First-principles data

## fcc Ti, neutral Ti_i, 36 atoms/cell
GGA-PBEsol results
max. displacement of host atoms: 0.371 Å

## Ga2NP [R3m], neutral H interstitial, 28-atom cell
GGA-PBE results
max. displacement of host atoms: 0.641 Å